First-principles data

dangling bond on Ge bonded to three Ge atoms near the interface of nitrogen-incorporated GeO₂ on Ge(001), 0.9 angstroms inside the germanium from interface 2; HISS (remark: one site in one model; one charge is only metastable; the same calculation in HSE06 failed its lab check on Si and SiC); trap energy E_T − E_V for the +1/0 transition, referenced to the Ge valence band -0.25 eV